First-principles data

scandium niobium nitride (Sc5NbN4) (C2/m)
functional: r2SCAN
density: 4.54 g/cm³
energy above competing phases: 176 meV/atom
cohesive energy: 6.16 eV/atom
states at Fermi level: 0.28 per eV per atom

stannite ZnCu2GeS4
functional: r2SCAN
density: 4.39 g/cm³
energy above competing phases: 0 meV/atom
lab value: density = 4.354 g/cm³ (stannite, 300 K, X-ray)

Tc-Fe compound TcFe5 (P4/mmm)
functional: r2SCAN
density: 8.62 g/cm³
energy above competing phases: 18 meV/atom
cohesive energy: 4.91 eV/atom
states at Fermi level: 0.60 per eV per atom

beta-FeB (Pnma)
functional: r2SCAN
density: 6.81 g/cm³
energy above competing phases: 20 meV/atom
states at Fermi level: 0.42 per eV per atom
lab value: density = 6.75 g/cm³

Fe6BP (P21/m)
functional: r2SCAN
density: 7.22 g/cm³
energy above competing phases: 52 meV/atom
cohesive energy: 4.87 eV/atom
states at Fermi level: 0.56 per eV per atom

As4Se5 (P21)
functional: r2SCAN
density: 4.10 g/cm³
energy above competing phases: 34 meV/atom
cohesive energy: 2.78 eV/atom

Li-Ag-Ga compound Li2AgGa2 (R-3m)
functional: r2SCAN
density: 5.70 g/cm³
energy above competing phases: 51 meV/atom
cohesive energy: 2.60 eV/atom
states at Fermi level: 0.22 per eV per atom

CuCd2GaTe4 (I-42m)
functional: r2SCAN+rVV10
density: 5.88 g/cm³
energy above competing phases: 24 meV/atom
cohesive energy: 2.86 eV/atom

potassium mercury chloride (KHg2Cl5) (P21/m)
functional: r2SCAN+rVV10
density: 4.73 g/cm³
energy above competing phases: 19 meV/atom
cohesive energy: 2.33 eV/atom

YSrSi4N7 (P63mc)
functional: r2SCAN
density: 4.18 g/cm³
energy above competing phases: -2 meV/atom
cohesive energy: 5.93 eV/atom

cerium titanium oxide (CeTi2O6) (C2/c)
functional: r2SCAN+rVV10
density: 5.26 g/cm³
energy above competing phases: 40 meV/atom
cohesive energy: 6.94 eV/atom

YRu4Sn6 (I-42m)
functional: r2SCAN
density: 8.65 g/cm³
energy above competing phases: -35 meV/atom
cohesive energy: 4.74 eV/atom
states at Fermi level: 0.64 per eV per atom

calcium tungsten oxide (CaW2O6) (Cmcm), NSP calculation
functional: r2SCANh
density: 7.06 g/cm³

Ni2AgTeO6 (P1)
functional: r2SCAN+U
density: 6.59 g/cm³
energy above competing phases: 44 meV/atom

magnesium vanadium oxide (Mg3VO4) (Pm-3m)
functional: r2SCAN+U
density: 4.08 g/cm³
energy above competing phases: 18 meV/atom

Al2GeSe (I-42d)
functional: r2SCAN+rVV10
density: 3.63 g/cm³
energy above competing phases: 19 meV/atom
cohesive energy: 3.98 eV/atom